Within PBE+D3(BJ), the Ti_i^{×} defect in ordered Hf0.75Ti0.25S2 (P2/m) (24-atom supercell, referenced to the pure elements) (remark: doubtful) is found to have a formation energy E_f of -2.34 eV. Within vdW-DF2, the Ti_i^{×} defect in Ba2TiNbO6 (P4/mmm) (30-atom supercell, referenced to the pure elements) (remark: doubtful: it includes the strain energy of another functional's geometry) is found to have a formation energy E_f of 6.20 eV. The V_Se^{×} defect (site 1 of 3) in ordered GaSe0.75S0.25 (Imm2) (32-atom supercell, referenced to the pure elements) was studied in DFT (LDA) (remark: doubtful: it includes the strain energy of another functional's geometry), where its formation energy E_f equals 3.06 eV. A neutral H interstitial in A15 Nb3Ge (Pm-3n) (32-atom cell, Ge-rich) was studied in DFT-PBE, where its formation energy E_f equals -0.29 eV. The Ti_Ta^{×} defect in TaTiSe4 (P-6m2) (24-atom supercell, referenced to the pure elements) was studied in DFT-r2SCAN (remark: doubtful: it includes the strain energy of another functional's geometry), where its formation energy E_f equals -0.68 eV. The V_O^{×} defect (next to 1 Cu) in Cu2InGaO4 (P-3m1) (32-atom supercell, referenced to the pure elements) was studied in MACE-MPA-0 (machine-learned potential), where its formation energy E_f equals 4.33 eV. Within RPBE, a neutral H interstitial in TaNbP2 (Cm) (24-atom cell, from the pure elements) (remark: doubtful: it includes the strain energy of another functional's geometry) is found to have a formation energy E_f of 0.22 eV. The S_Sb^{×} defect (3-fold site) in a sheet of Bi2Sb2SeS3Te2 (20-atom supercell, referenced to the pure elements) was studied in SevenNet-0 (machine-learned potential), where its formation energy E_f equals 1.15 eV. Within DFT-r2SCAN, the As_Al^{×} defect (site 2 of 2) in GaAl2As3 (P3m1) (24-atom supercell, referenced to the pure elements) is found to have a formation energy E_f of 2.67 eV. Within DFT-PBE, the Sn_Li^{×} defect in LiPd2Sn (Fm-3m) (32-atom supercell, referenced to the pure elements) is found to have a formation energy E_f of 1.35 eV. The Sn_i^{×} defect in Sn2Si3GeN8 (Pm) (28-atom supercell, referenced to the pure elements) was studied in r²SCAN+D3(BJ)-ATM, where its formation energy E_f equals 3.50 eV. The V_Cu^{×} defect (next to 1 Br, 3 Cl and 1 Cu) in ordered CuCl0.5Br0.5 (P213) (32-atom supercell, referenced to the pure elements) was studied in DFT (LDA), where its formation energy E_f equals -0.53 eV. The V_Ga^{×} defect in Cu3Ga (P63/mmc) (24-site supercell, μ_Ga at the Ga-rich limit) was studied in DFT-PBE, where its formation energy E_f equals 1.64 eV. The V_N^{×} defect in osbornite (titanium nitride) (32-site supercell, μ_N at the N-rich limit) was studied in PW91 (remark: doubtful: it includes the strain energy of another functional's geometry), where its formation energy E_f equals 2.72 eV. The V_W^{×} defect in ditungsten boride (I4/mcm) (-2% biaxial (001) strain, 24-atom supercell, W-rich conditions) was studied in DFT-PBEsol (remark: doubtful: it includes the strain energy of another functional's geometry), where its formation energy E_f equals 3.00 eV. Within DFT-PBEsol, the V_Te^{×} defect (site 2 of 2) in Ge7SeTe6 (R3) (28-atom supercell, referenced to the pure elements) (remark: doubtful: a label or description may not fit the structure that was computed) is found to have a formation energy E_f of 1.41 eV. The Te_In^{×} defect (site 1 of 4) in In4Te2SeS (P3m1) (32-atom supercell, referenced to the pure elements) was studied in PET-OMat-S+D3(BJ) (machine-learned potential), where its formation energy E_f equals 1.91 eV. A neutral Zn vacancy in rutile ZnF2 (P42/mnm) (24-atom cell, F-rich) was studied in DFT-r2SCAN, where its formation energy E_f equals 0.87 eV. The Zr_Ti^{×} defect in Pb3ZrTi2O9 (Cmm2) (30-atom supercell, referenced to the pure elements) was studied in DFT (LDA) (remark: doubtful: it includes the strain energy of another functional's geometry), where its formation energy E_f equals -0.91 eV. The V_Se^{×} defect in Ga4TeSeS2 (P3m1) (32-atom supercell, referenced to the pure elements) was studied in optB88-vdW (remark: doubtful: it includes the strain energy of another functional's geometry), where its formation energy E_f equals 2.63 eV. Within DFT-PBE, a neutral Ni-on-Mn antisite in MnCoNi6 (P4/mmm) (32-atom cell, from the pure elements) is found to have a formation energy E_f of 0.50 eV. Within DFT-PBEsol, the Nb_Ta^{×} defect in TaNb2N3 (P-6m2) (24-atom supercell, referenced to the pure elements) is found to have a formation energy E_f of 0.00 eV. A neutral Li vacancy (next to 8 Li) in Li3Pb (Fm-3m) (32-atom cell, Pb-rich) was studied in DFT-PBEsol, where its formation energy E_f equals 0.66 eV. Within DFT-PBEsol, the V_W^{×} defect (site 1 of 2) in monoclinic tungsten trioxide (P21/c) (32-site supercell, μ_O at the O-rich limit) is found to have a formation energy E_f of 3.06 eV.